DFT results

monoclinic Zn3V2Si4O14 in C2/c, monoclinic; r2SCAN+U shifted to the HSE06 gap; RI at 589 nm (almost normal to the bc plane) 1.79; refractive index nb at 589 nm 1.83; refractive index (589 nm, 3° from c) 1.92
orthorhombic BiMg30NiO32 in Pmmm, orthorhombic; r2SCAN+U shifted to the HSE06 gap; refractive index n along [100] at λ = 589 nm 1.79; refractive index nb at 589 nm 1.80; real part of the refractive index for E ∥ c at 589 nm 1.80